DFT results

- amorphous In-Ga-Zn oxide (In:Ga:Zn = 1:4:1), Ga atom (bonded to 4 O; 3.60 Å from the defect) at an O vacancy holding two H (charge 0; as two H on metals; the missing O was bonded to 1 In, 1 Ga and 1 Zn; nearest metals Ga at 1.7 Å, Zn at 2.1 Å, In at 2.3 Å, Ga at 3.3 Å and Ga at 3.7 Å): r2SCAN (remark: such values missed their lab check; a learned potential made the glass) quadrupole coupling C_Q of ⁷¹Ga -15.1 MHz, field-gradient asymmetry η 0.59
- regular Hf atom (as a self-trapping site) near the interface of HfO2/SiO2 on Si(001) (model 2), in amorphous HfO₂, 5.0 Å from the first SiO₂/HfO₂ interface (interface 2), site coordinated by 6 O: TASK (remark: one site in one model; shallow levels aren't counted) stable charge across the gap of Si 0.00 e